Calculated properties

When the gas-phase reaction SbH2(NiPr2) → SbH2(NHiPr) + propene is calculated with PBE0-D3(BJ) (remark: not checked against measurements), the ΔH‡_298K for a single step is 250.2 kJ mol⁻¹ and the one-step entropy change on activation at 298 K and 1 bar is -5 J/(mol K).

We ran r2SCAN+rVV10 on F replacing one Se atom in isolated 1L pentagonal PdSe2 (remark: not checked against measurements) and found that its defect formation energy in the neutral charge state, with chemical potentials set by F2 gas and solid Se is -0.88 eV.

We ran r2SCAN+rVV10//rev-vdW-DF2 on HI(ads) on Si-terminated WSi2(112), tetragonal phase (remark: the same calculation in rev-vdW-DF2 missed its lab check; some starts fell apart, so it may be short-lived) and found that its adsorption energy ΔE_ads (exothermic negative) is -0.36 eV.

When the gas-phase ligand exchange Ta((CH3)3CN)(N(CH3)2)3 + AlH3 → TaH((CH3)3CN)(N(CH3)2)2 + AlH2(N(CH3)2) is calculated with ωB97X-D3(BJ), the ΔSr(T = 298 K, P = 1 bar) is 43.1 J/(mol K) and the ΔZPVE from reactants to products is 5.8 kJ mol⁻¹.

When the isolated neutral Be–Zn diatomic system (for the lowest-energy unrestricted determinant found) is calculated with scalar-relativistic r2SCAN, the N↑ − N↓ at 0.8 Å separation is 2, the N↑ − N↓ at 0.9 Å separation is 2, the N↑ − N↓ at 1 Å separation is 2, the N↑ − N↓ at 1.1 Å separation is 2, the N↑ − N↓ at 1.2 Å separation is 2 and the N↑ − N↓ at 1.3 Å separation is 2.

We ran rev-vdW-DF2 on C6H6/Ru(10-15) (supercell area of 1.35 nm²) and found that its work function at a coverage of 3.0 per nm² is 3.62 eV and its average Bader charge per adsorbate at a coverage of 3.0 nm⁻² is -0.50 e.

We ran r2SCAN+rVV10//rev-vdW-DF2 on the reaction Zr(N(CH3)2)3* → Zr(N(CH3)2)2* + N(CH3)2* on Si-terminated ZrSi2(021) (axes c < a < b) (remark: this method puts whole depositions too far uphill) and found that its reaction energy E_rxn, non-interacting separate adsorbates is -0.78 eV.

We ran ωB97M-V/C-PCM//B3LYP-D4 on Si-C bond breaking in the Si(CH2SiH3)2F-CH2SiH3 model cluster for SiC or SiCO (etch species: OH⁻, solvent: water) (associative pathway, 3 additional explicit waters, etchant concentration 1 mol/L) (remark: this method missed its lab check) and found that its reactant-complex free energy at 25 °C, referenced to the free reactants is 44.3 kJ mol⁻¹, its ΔG‡(TS1) vs. separated reactants (Si–O formation, 25 °C) is 49.6 kJ mol⁻¹, its Gibbs free energy change for forming the intermediate adduct from the separated reactants at 25 °C is 17.1 kJ mol⁻¹, its G(TS2) − ΣG(isolated reactants) for Si–C bond breaking with H transfer at 25 °C is 94.7 kJ mol⁻¹ and its Gibbs energy ΔG of the post-reactive complex relative to the reactants at infinite separation (25 °C) is -91.0 kJ mol⁻¹.

When O interstitial in amorphous In-Ga-Zn-O (In:Ga:Zn = 1:1:2) (peroxo site, q = 0 geometry: d(O–Ga) = 1.89 and 1.97 Å, d(O′–Zn) = 2.10 Å, d(O′–In) = 2.14 Å) is calculated with HSE06 (remark: a learned potential made the glass; not checked against measurements, and a related check on crystals missed; one site in one model; includes a lasting rearrangement of the glass), the E(2−/0) - E_VBM is 1.48 eV.

When diffusion of the Si self-interstitial along the coincidence interface of Pnma NiSi(010) with two sheets of graphene (matched at 4:21 surface cells, rotated by 12.6°, graphene strained by 2.4% and 1%) is calculated with RPBE+D4 (remark: the same calculation in r2SCAN missed its lab check; an idealized interface; the defect's lowest form includes an antisite, and might come apart), the E_segr vs the same defect in bulk NiSi (<0 = bound) is -3.18 eV.

We ran rev-vdW-DF2 on r2SCAN+rVV10 geometries on the reaction Si-N + NH3 → Si-NH2 + H-N of one molecule with one Si-N bond in hydrogenated silicon-rich silicon nitride (SRN, a-SiN:H, H atomic fraction 13%) represented by Si52N56H16 (one typical site, r(Si–N) = 1.71 Å, CN of attacked Si = 1 H + 3 N, CN of leaving N = 3 Si, θ(Si–N–Si) = 115°, 118° from the reacting bond) (remark: not checked against measurements; the glass is a bond-switching model; other bonds change too; includes a lasting rearrangement of the glass) and found that its pre-reactive complex energy relative to the separated reactants (free molecule and empty glass) is 0.68 eV.

When the reaction C5H15N2OSi* + H* → C5H16N2OSi at a full inhibitor layer of tris(dimethylamino)(methyl)silane (bound by SiMe(NMe2)3 + H* → SiC5H15N2* + C2H7N; 1.8 per nm²) on amorphous Al2O3 with 7.2 OH per nm² (1.11 nm² cell) is calculated with r2SCAN+rVV10 (remark: one patch of a glass that a learned potential made; the slab has a lower form), the H–O separation at the saddle point for the bond that forms is 1.16 Å, the dTS(O–H) of the bond cleaved in the reaction is 1.28 Å, the dTS(O–Al) of the bond cleaved in the reaction is 1.94 Å, the lower bound on the saddle-point imaginary frequency is 734 cm-1 and the Ea(with ZPE) − Ea(without ZPE) is -0.13 eV.

When the band of the antisymmetric Si-H stretch of SiH2 bonded to I and O (one mode per cell) at the reacting site after the step O-H* + SiH2I2 → O-SiH2I* + HI on (101) surface of α-cristobalite SiO2 with 4.9 Q³ silanols/nm² (1.6 nm² surface cell) is calculated with rev-vdW-DF2 (remark: such values missed their lab check in r2SCAN+rVV10; the product may have lower forms), the ν̃_harm is 2209 cm-1.

When an In atom (bonded to 4 O; to 5 O without the defect; 2.59 Å from the defect) at an O vacancy holding two H (charge +2; as one H on metal and a hydroxyl; the missing O was bonded to 3 In and 1 Ga; nearest metals Ga at 1.9 Å, In at 2.3 Å, In at 2.4 Å, In at 2.6 Å and In at 3.5 Å) in low-density amorphous InGaZnO4 (5.53 g/cm³) is calculated with r²SCAN (remark: not checked against measurements; a learned potential made the glass; includes a lasting rearrangement of the glass; without the cell's charged background, about 0.2 eV higher per unit of positive charge; with the core hole its sign may differ), the In 1s binding energy shift in the initial-state approximation, relative to the In mean in the pristine film is 0.32 eV and the defect-induced initial-state shift in the In 1s binding energy of the same atom is 0.20 eV.

We ran r2SCAN+rVV10 on the reaction MoCl5 → MoCl4* + Cl* at a full inhibitor layer of butanethiol (bound by BuSH → C4H9* + S* + ½ H2; 2.7 per nm²), less one molecule per cell, on bare W(110) surface (surface cell area 1.48 nm²) (remark: not checked against measurements; an unconfirmed saddle) and found that its transition-state energy referenced to the reactants at infinite separation is -4.99 eV, its Ea from the adsorbed state is 0.68 eV and its ETS(inhibited) − ETS(uninhibited), each at its best site is 1.77 eV.

We ran r²SCAN on an O atom (bonded to 4 In; 3.89 Å from the defect) at an O vacancy holding one H (charge +1; as H on metal; the missing O was bonded to 4 In; nearest metals In at 2.0 Å, In at 2.1 Å, In at 2.4 Å, In at 2.4 Å and In at 3.7 Å) in In2O3 in the amorphous phase (remark: not checked against measurements; a learned potential made the glass; without the cell's charged background, about 0.2 eV higher per unit of positive charge; with the core hole its sign may differ) and found that its O 1s binding energy shift in the initial-state approximation, relative to the O mean in the pristine film is 0.32 eV and its defect-induced initial-state shift in the O 1s binding energy of the same atom is -0.01 eV.

When an inhibitor layer of 1-hexyne (bound by BuCCH + OH* → C6H9* + H2O) on amorphous HfO2 with 6.7 OH/nm² (surface cell area 1.19 nm²) is calculated with ωB97M-V//r2SCAN+rVV10 (remark: r2SCAN+rVV10 missed its lab check on layers' densities and losses; one patch of a glass that a learned potential made; the full layer is unfavourable at 200 °C and 100 Pa), the differential adsorption reaction energy per molecule, 4.2 → 5 molecules/nm² (negative = exothermic) is 0.84 eV and the differential adsorption reaction energy per molecule, 5 → 5.9 molecules/nm² (negative = exothermic) is 0.97 eV.

When the CH2OH* fragmentation step giving CH2* + OH* on a CoAl(110) slab with an Al/Co mixed termination is calculated with harmonic transition-state theory on optB88-vdW//rev-vdW-DF2 (remark: the same calculation in rev-vdW-DF2 missed its lab check on barriers), the base-10 logarithm of the forward reaction rate constant in s⁻¹ at 200 °C is 12.6, the base-10 logarithm of the forward reaction rate constant in s⁻¹ at 300 °C is 12.7, the base-10 logarithm of the forward reaction rate constant in s⁻¹ at 400 °C is 12.7 and the log10 of the backward rate constant in site⁻¹ s⁻¹ at 300 °C and unit coverages is 3.4.

When a self-supporting film (orientation (111), thickness 1.11 nm) of Ir (Fm-3m) (slab of 5 atomic layers, ordered Cl adlayer (7.8 atoms/nm²) on the top surface) is calculated with r²SCAN, the adsorption height of Cl relative to the highest film atom is 2.29 Å, the d_min(Cl_ads–Ir) is 2.29 Å and the shortest distance from adsorbed Cl to Cl is 2.72 Å.

We ran ωB97M-V/C-PCM//B3LYP-D4 on the aqueous cleavage of the Si-O bond of Si(OH)3-OSiH3 (a cluster model of SiO2) by OH⁻ (2 further explicit waters, etchant at 1 mol/L, associative path) (remark: this method missed its lab check; the change with temperature is unreliable) and found that its decadic logarithm of the Eyring–Polanyi rate per bond in s⁻¹ at 80 °C with etchant at 1 mol dm⁻³ is 6.1.

We ran LAK on r2SCAN geometries on an O atom (bonded to 3 Ga; 3.19 Å from the defect) at an O vacancy (charge +2; the missing O was bonded to 3 Ga; nearest metals Ga at 1.7 Å, Ga at 2.0 Å, Ga at 2.0 Å, Ga at 3.0 Å and Ga at 3.5 Å) in amorphous Ga2O3 (remark: such values missed their lab check; a learned potential made the glass; includes a lasting rearrangement of the glass) and found that its ¹⁷O C_Q is 5.22 MHz.

When an O atom (neighbours Zn at 1.92 Å (which has 5 O), In at 2.00 Å (5 O), In at 2.06 Å (6 O)) in amorphous oxide with a metal composition of In:Ga:Zn = 4:1:1 (defect-free, melt-quenched sample 2, broadened by 1 eV, energy scale aligned to the experimental peak of ZnO) is calculated with r2SCAN with half a core hole (remark: such values missed their lab check; a learned potential made the glass), the leading-edge position of the O K-edge XAS at σ_abs = 0.25 Mb is 531.47 eV, the centre of gravity of the oxygen K-edge X-ray absorption spectrum over 528–548 eV is 538.92 eV, the O K-edge XANES peak energy (peak 1 of 2) is 535.7 eV and the energy of the 2nd of 2 maxima in the oxygen K-edge X-ray absorption spectrum is 544.1 eV.

When interstitial O at the Σ5 (210)[001] symmetric tilt grain boundary in L12 Al3Sc (most stable interstitial site, one solute atom per 1.12 nm²) is calculated with r²SCAN (remark: not checked against measurements), the energy of the segregated solute minus that of the solute at an interstitial site in bulk Al3Sc is -0.72 eV.

When an O atom (bonded to 2 In, 1 Ga and 1 Zn; 3.38 Å from the defect) at interstitial H (charge +1; as a hydroxyl; nearest metals Zn at 2.4 Å, In at 2.4 Å, Zn at 2.5 Å, Zn at 2.7 Å and Zn at 2.7 Å) in amorphous oxide with a metal composition of In:Ga:Zn = 1:3:2 is calculated with LAK on r2SCAN geometries (remark: such values missed their lab check; a learned potential made the glass), the ¹⁷O C_Q is -2.36 MHz.